Calculated properties

We ran r2SCAN on HSE06 geometries on Re(Si) in quartz (silica) [P3₂21, No. 154] (charge +2, spin 1/2, about C2 symmetry, nucleus: Re with 4 O at 1.77 Å, part of the defect and with the most spin) (remark: transition-metal guests' couplings missed their lab check; the orbital term is left out, and may be large) and found that its anisotropic ¹⁸⁷Re hyperfine constant b (A∥ = a + 2b) is 163 MHz.